transition-state theory on optB88-vdW//r2SCAN+rVV10 (no better than guessing on published processes) run on bare W(110) vs. amorphous Si₃N₄, NH₂ and NH densities 4.3 and 4.3 nm⁻², initial uptake of bis(cyclopentadienyl)dihydridomolybdenum after the inhibitor acetylacetone (enol) (100 Pa; a layer with a one-molecule gap in each cell wherever it stays), precursor gas at 10 Pa (remark: r2SCAN+rVV10 missed its lab check on sticking probabilities; first steps on ideal surfaces, not a film's selectivity; one patch of a glass that a learned potential made; the slab has a lower form; this approach missed its lab check on selectivity; uptake on W(110) may be too high) finished: log10 of the uptake rate on W(110) over that on Si3N4 (150 °C) = 31.8, log10 of the uptake rate on W(110) over that on Si3N4 (250 °C) = 26.8, log10 of the uptake rate on W(110) over that on Si3N4 (350 °C) = 23.4